Simulation summary

Calculations on Pt2Fe (space group No. 71) with HSE12s (remark: doubtful: it relaxed to a cell whose proportions differ from the given one's by over 8%) yield a cell volume per atom of 15 Å³/atom.
Calculations on Zn2Si (space group Fm-3m) with DFT-LDA (remark: without LO-TO splitting) yield a highest-frequency Γ mode without LO–TO splitting of 257 cm-1.